Calculations on an O atom (bonded to 3 In and 1 Zn; 3.49 Å from the defect) at interstitial H (charge +1; as a hydroxyl; nearest metals Zn at 2.5 Å, In at 2.8 Å, In at 2.9 Å, In at 2.9 Å and In at 3.0 Å) in amorphous In-Ga-Zn oxide (In:Ga:Zn = 10:1:1) with HSE06 on r²SCAN geometries (remark: such values missed their lab check; a learned potential made the glass) yield a quadrupole coupling C_Q of ¹⁷O of 3.39 MHz. With LAK on r²SCAN geometries, we obtain for an O atom (bonded to 3 In and 1 Ga; 3.56 Å from the defect) at interstitial H (charge +1; as a hydroxyl; nearest metals Ga at 2.4 Å, In at 2.6 Å, Ga at 2.6 Å, In at 2.9 Å and In at 2.9 Å) in amorphous phase of In-Ga-Zn-O with 3:1:1 cation stoichiometry (remark: such values missed their lab check; a learned potential made the glass) a quadrupole coupling C_Q of ¹⁷O of 3.61 MHz. With r2SCAN, we obtain for an O atom (bonded to 1 In, 1 Ga and 2 Zn; 3.15 Å from the defect) at an O vacancy (charge +2; the missing O was bonded to 3 In and 1 Zn; nearest metals In at 2.2 Å, Zn at 2.4 Å, In at 2.4 Å, In at 2.5 Å and Zn at 2.8 Å) in amorphous phase of In-Ga-Zn-O with 2:1:3 cation stoichiometry (remark: such values missed their lab check; a learned potential made the glass) a quadrupole coupling C_Q of ¹⁷O of 3.12 MHz and a field-gradient asymmetry η of 0.70. Calculations on an O atom (bonded to 2 In and 2 Ga; 3.04 Å from the defect) at an O vacancy holding two H (charge +2; as one H on metal and a hydroxyl; the missing O was bonded to 3 Ga; nearest metals Ga at 1.8 Å, Ga at 2.3 Å, Ga at 2.7 Å, Ga at 3.0 Å and Ga at 3.0 Å) in amorphous indium gallium oxide with an atomic In:Ga ratio of 1:2 with LAK on r²SCAN geometries (remark: such values missed their lab check; a learned potential made the glass) yield a quadrupole coupling C_Q of ¹⁷O of 3.69 MHz. Calculations on an O atom (bonded to 2 In and 1 Ga; 3.78 Å from the defect) at interstitial H (charge -1; as H on metal; nearest metals Ga at 1.7 Å, In at 2.1 Å, In at 2.1 Å, In at 2.9 Å and Ga at 3.2 Å) in amorphous In-Ga-Zn oxide (In:Ga:Zn = 3:2:1) with HSE06 on r²SCAN geometries (remark: such values missed their lab check; a learned potential made the glass; usually not the lowest form at this charge) yield a quadrupole coupling C_Q of ¹⁷O of 2.00 MHz. With r2SCAN, we obtain for an O atom (neighbours Zn at 1.86 Å (which has 4 O), In at 2.03 Å (5 O), In at 2.12 Å (5 O); 2.11 Å from the defect) at an O vacancy (charge +2; the missing O was bonded to 3 In; nearest metals In at 2.1 Å, In at 2.1 Å, In at 2.7 Å, Zn at 3.0 Å and In at 3.8 Å) in amorphous In-Zn oxide (In:Zn = 5:1) (remark: such values missed their lab check; a learned potential made the glass) a quadrupole coupling C_Q of ¹⁷O of 3.10 MHz and a field-gradient asymmetry η of 0.38. With LAK on r²SCAN geometries, we obtain for an O atom (bonded to 3 In; 3.13 Å from the defect) at interstitial H (charge -1; as H on metal; nearest metals In at 1.9 Å, In at 2.0 Å, In at 2.8 Å, In at 3.3 Å and In at 3.6 Å) in amorphous In2O3 (remark: such values missed their lab check; a learned potential made the glass; usually not the lowest form at this charge) a quadrupole coupling C_Q of ¹⁷O of 4.47 MHz. Calculations on an O atom (bonded to 2 Ga and 2 Zn at 1.90 to 2.05 Å) in amorphous gallium zinc oxide with an atomic Ga:Zn ratio of 1:2 (pristine structure from quench run 6) with r²SCAN with semicore states (remark: such values missed their lab check; a learned potential made the glass) yield a quadrupole coupling C_Q of ¹⁷O of 2.69 MHz.